Simulation summary

The (100) surface of VWMoGe6 in Fmm2 (4.6 Å film) was studied in PBEsol, where its work function Φ equals 4.5 eV. The (11-20) surface of Nb2WMoC4 in P3m1 (5.9 Å film) was studied in PBEsol, where its surface energy γ equals 3.3 J m-2. When Fe (Im-3m) is measured, the ordered moment is 2.18 μB (for Fe, net of 3d and 4s parts, neutron diffraction). bcc Fe in Im-3m was studied in WC, where its density of states within about 0.4 eV of the Fermi energy equals 0.944 states/eV per atom, its electron spin polarization in an energy window around E_F equals 36.10 % and its largest local spin magnetic moment μ_spin equals 2.119 μB. The (111) surface of Ir2Si in Fm-3m (12.9 Å film) was studied in r2SCAN, where its mean nearest-neighbour distance equals 2.414 Å, its vertical distance between the film's topmost and bottommost nuclei equals 11.19 Å and its minimum distance between any two atoms equals 2.405 Å. Within rVV10, ZnHg2S3 in #1 is found to have a theoretical density of 6.763 g/cc, a mean nearest-neighbour distance of 2.376 Å, a length of lattice vector a of 4.220 Å, a lattice constant b of 6.966 Å, a c lattice constant of 10.06 Å and an average distance from Hg to its 2 nearest neighbors of 2.454 Å. Within r2SCAN, Mg3BePo4 in #215 is found to have a computed band-gap energy of 1.7 eV. Within PBEsol, a neutral Zn antisite on the Ge site in ZnSnGe2O7 in #5 (33-atom supercell, referenced to the pure elements) is found to have an energy of formation of 4.8 eV. Within PBEsol, the (101) surface of BaSc2As2 in I4/mmm (12.5 Å film) is found to have a work function Φ of 3.3 eV. S substituting for O (site 6 of 6) in SrO6Br2 in Cc (1 in 24) was studied in r2SCAN, where its length of lattice vector a equals 7.599 Å, its lattice constant b equals 11.80 Å, its c lattice constant equals 7.441 Å, its mean nearest-neighbor distance d_NN of the dopant site equals 2.142 Å and its ΔV_atom/V_atom equals 1.613 %. Within HLE17, a neutral Ni-site vacancy (4-fold site) in IrNi3Ge2 in #26 (24-atom supercell) is found to have a density of states within about 0.4 eV of the Fermi energy of 0.391 states/eV per atom. P incorporated on the S sublattice (next to 1 Mn and 2 Ni) in a sheet of MnNiS4 (1 in every 24 substituted) was studied in HSE06 (remark: doubtful), where its computed widest band gap in the vicinity of the Fermi level equals 0.524 eV and its computed ε(lowest unoccupied) − ε(highest occupied) equals 0.524 eV. N incorporated on the O sublattice (site 2 of 3) in Ba2Ir3O8 in #12 (1 in every 16 substituted) was studied in PBEsol, where its ΔE_sub equals 2.4 eV. Within optB88-vdW, a (11-20) slab of HfCu2 in #191 (8.4 Å slab) (remark: doubtful: it includes the strain energy of another functional's geometry) is found to have a surface energy γ of 2.1 J m-2. Within r2SCAN, In5Se6 in #12 is found to have a density of states within about 0.4 eV of the Fermi energy of 0.228 states/eV per atom. Mo substituting for Ta in KNaLaTaO5 in P4/nmm (1 in 4) was studied in TASK, where its net magnetic moment of the simulation cell (spin only) equals 1 μB and its largest local spin magnetic moment μ_spin equals 0.878 μB. Within HSE06, the (10-10) surface of V2GaC in P63/mmc (10.0 Å film) (remark: doubtful: it includes the strain energy of another functional's geometry) is found to have a surface energy γ of 3.2 J m-2. A (001) slab of Mg3Pd3Ga2 in #63 (13.1 Å slab) was studied in HSE06, where its computed band-gap energy equals 0.0 eV. Within WC, Si incorporated on the Al sublattice (next to 8 Ag and 4 Al) in Ag5Al3 in #115 (1 in every 12 substituted) is found to have a density of states within about 0.4 eV of the Fermi energy of 0.291 states/eV per atom. Within LDA, a neutral Se vacancy (site 3 of 3) in La8Ge3Se5 in R-3m (32-atom cell) is found to have a density of states within about 0.4 eV of the Fermi energy of 0.415 states/eV per atom. A neutral O interstitial in La4GeP2Se in P2/m (32-atom cell) was studied in PBEsol, where its density of states within about 0.4 eV of the Fermi energy equals 0.339 states/eV per atom. Within HSE06, the (010) surface of Y4AlCl5 in C2/m (7.5 Å film) is found to have a computed band-gap energy of 0.3 eV. Within HISS, a (100) slab of Mg5HfAu6 in #12 (20.9 Å slab) (remark: doubtful: it includes the strain energy of another functional's geometry) is found to have a surface energy γ of 0.9 J m-2. Within HSE06+D3(BJ), Cd incorporated on the In sublattice in ordered In0.5Ga0.5Se in #51 (1 in every 8 substituted) is found to have a computed widest band gap in the vicinity of the Fermi level of 0.951 eV and a computed ε(lowest unoccupied) − ε(highest occupied) of 0.000 eV. Within r2SCAN, a neutral Mo antisite on the Ti site in TiMoSe4 in #8 (36-atom supercell, referenced to the pure elements) (remark: doubtful: it includes the strain energy of another functional's geometry) is found to have an energy of formation of 0.9 eV. Within PET-OMAD-S (machine-learned potential), Cu2HgSiS4 in #121 is found to have a VRH shear modulus G of 27.64 GPa, a polycrystalline Young's modulus (Hill) of 74.45 GPa, a c11 of 105.2 GPa, a c12 of 73.24 GPa, a c13 of 68.73 GPa and a c33 of 98.51 GPa. Within r2SCAN, a neutral Zr-on-Ge antisite in ZrTiGeSi3 in C2221 (36-atom cell, from the pure elements) is found to have an energy of formation of 0.9 eV. Within HSE06, In3Ga2AlN6 in #3 is found to have a computed widest band gap in the vicinity of the Fermi level of 1.857 eV and a computed ε(lowest unoccupied) − ε(highest occupied) of 1.857 eV. CsRbPdH4 in #119 was studied in SevenNet-l3i5 (machine-learned potential), where its aggregate shear-wave velocity V_S equals 1.160 km s⁻¹ and its Debye temperature from elastic wave velocities equals 133.5 K. Within r2SCAN+SOC, Ag incorporated on the In sublattice (next to 4 Au and 2 Ni) in NiAu5In4 in #2 (1 in every 12 substituted) (remark: doubtful: it includes the strain energy of another functional's geometry) is found to have a ΔE_sub of 1.0 eV. Within r2SCAN, a (101) slab of TaPt in #123 (9.2 Å slab) is found to have a work function Φ of 4.9 eV. Y2Ir3Ga in #194 was studied in r2SCAN, where its density of states within about 0.4 eV of the Fermi energy equals 0.583 states/eV per atom. Within PBEsol+D3(BJ), a freestanding sheet of orthorhombic SiP2 in #62 (2-layer) is found to have a VBM depth below vacuum of 5.6 eV.